First-principles data

Calculations on ordered CsRbAuP<sub>0.5</sub>As<sub>0.5</sub> (Pm, No. 6) with DFT (r2SCAN) yield a mean atomic volume of 34.3 Å³/atom.
Calculations on Cu2HgSiO4 (Pmn21) with DFT-PBEsol yield a mean atomic volume of 11.9 Å³/atom.
With r2SCAN+rVV10, we obtain for Nb3TeCl7 (P3m1) (remark: doubtful: it includes the strain energy of another functional's geometry) a formation energy per atom of -1.52 eV per atom.
With DFT (r2SCAN), we obtain for TlPbBr<sub>3</sub> (R-3c, No. 167) an average electron effective mass of 0.66 m₀.
With rVV10, we obtain for C<sub>16</sub>H<sub>4</sub>F<sub>6</sub>As<sub>2</sub>S<sub>2</sub> (P-1, No. 2) a theoretical E<sub>gap</sub> of 0.97 eV.
Calculations on Al<sub>5</sub>As<sub>3</sub>Se<sub>3</sub> (Pmm2, No. 25) with SevenNet-0 (machine-learned potential) yield a lowest zone-center optical phonon frequency (negative if imaginary) of 41.24 cm-1.
Calculations on LuHfN<sub>2</sub> (R-3m, No. 166) with hybrid DFT (HSE06) (remark: doubtful: it includes the strain energy of another functional's geometry) yield a formation energy per atom of -1.94 eV per atom.
Calculations on Zr<sub>3</sub>PtS<sub>6</sub>Se<sub>2</sub> (P3m1, No. 156) with revTPSS yield a theoretical E<sub>gap</sub> of 0.40 eV.
Calculations on Ca<sub>3</sub>Fe<sub>2</sub>PbO<sub>9</sub> (P-3m1, No. 164) with hybrid DFT (HSE06) yield a total magnetic moment per atom of 0.45 μ_B/atom.
With DFT (r2SCAN), we obtain for ScInAlN<sub>3</sub> (P3m1, No. 156) (+2.4% uniaxial strain along [0001]) a hole effective mass m<sub>h</sub>* harmonically averaged over directions of 0.547 m₀, a strain energy of 3.810 meV per atom and a uniaxial tensile stress (negative in compression) of 4.136 GPa.
With DFT (r2SCAN), we obtain for ScZrSnN (P-6m2) a ρ of 6.533 g cm⁻³, an avg. NN distance r<sub>NN</sub> of 2.454 angstrom, a unit-cell edge length a of 3.289 angstrom, a unit-cell edge length c of 14.59 angstrom and an avg. NN distance at the Zr site (3 neighbors) of 2.317 angstrom.
Calculations on NiAuZn<sub>10</sub> (Imm2, No. 44) with DFT-PBEsol yield a D(E) averaged from about 0.4 eV below to about 0.4 eV above E<sub>F</sub> of 0.241 states/eV per atom.
With PBEsol+SOC, we obtain for Ta<sub>2</sub>Co<sub>3</sub>NiSi<sub>4</sub> (C222, No. 21) a D(E) averaged from about 0.2 eV below to about 0.2 eV above E<sub>F</sub> of 0.611 states/eV per atom, a highest spin moment of any atom of 0.120 Bohr magnetons and a maximum absolute local orbital moment of 0.006 Bohr magnetons.
Calculations on C<sub>10</sub>H<sub>5</sub>Cl<sub>2</sub>NO<sub>2</sub> (P-1, No. 2) (at 3 GPa) with rVV10 yield a theoretical E<sub>gap</sub> of 2.49 eV.
Calculations on C<sub>18</sub>H<sub>14</sub>O<sub>2</sub>Se<sub>2</sub> (P-1, No. 2) with r2SCANh yield a theoretical minimum direct band gap of 1.776 eV.
With DFT (r2SCAN), we obtain for WTi<sub>5</sub>ZrN<sub>7</sub> (R3m, No. 160) a D(E) averaged from about 0.4 eV below to about 0.4 eV above E<sub>F</sub> of 0.411 states/eV per atom.
Calculations on SrPbHfNbO<sub>6</sub> (P4/nmm, No. 129) (on the lattice of BaPbHfNbO6) with DFT (r2SCAN) yield a D(E) averaged from about 0.4 eV below to about 0.4 eV above E<sub>F</sub> of 0.368 states/eV per atom.
Calculations on ScB4N5 (I-4) with hybrid DFT (HSE06) yield a theoretical minimum direct band gap of 5.223 eV and a hole effective mass m<sub>h</sub>* harmonically averaged over directions of 1.522 m₀.
Calculations on TaVCo<sub>6</sub> (Pmm2, No. 25) with DFT (r2SCAN) (remark: doubtful) yield a ρ of 10.41 g cm⁻³, an avg. NN distance r<sub>NN</sub> of 2.421 angstrom, a unit-cell edge length a of 4.139 angstrom, a unit cell dimension b of 4.966 angstrom, a unit-cell edge length c of 4.541 angstrom and an avg. NN distance at the V site (12 neighbors) of 2.550 angstrom.
With hybrid DFT (HSE06), we obtain for ordered Be<sub>2</sub>ZnSe<sub>2.5</sub>Te<sub>0.5</sub> (P3m1, No. 156) (-0.5% biaxial strain in the (0001) plane) a lattice strain perpendicular to the (0001) planes of 0.206 %.
Calculations on Pu4LaCo3 (I4/mcm) with DFT (r2SCAN) (remark: doubtful) yield a total magnetic moment per atom of 2.61 μ_B/atom.
With rev-vdW-DF2, we obtain for NbSe2 (C2/m) a formation energy per atom of -0.85 eV per atom.
With DFT-PBEsol, we obtain for Fe4Ni5 (I4/m) a lowest zone-center optical phonon frequency (negative if imaginary) of -56.68 cm-1.
Calculations on Ge<sub>2</sub>Ga<sub>2</sub>Se<sub>5</sub> (P-3m1, No. 164) with DFT (LDA) yield a D(E) averaged from about 0.2 eV below to about 0.2 eV above E<sub>F</sub> of 0.211 states/eV per atom.